Calculated properties

Pt2NaH6 (P4/mmm, #123) was studied in r2SCAN, where its clean-limit coherence length (r2SCAN) equals 7136 nm, its r2SCAN London penetration depth λL in the clean limit equals 28 nm, its r2SCAN-calculated λ × mean-squared phonon energy equals 6141 meV² and its logarithmic average phonon frequency ω_log in r2SCAN equals 97.0 meV.

Within r2SCAN, tetragonal SnP is found to have a clean-limit coherence length (r2SCAN) of 8683 nm, a r2SCAN London penetration depth λL in the clean limit of 31 nm, a r2SCAN-calculated λ × mean-squared phonon energy of 189 meV² and a logarithmic average phonon frequency ω_log in r2SCAN of 18.0 meV.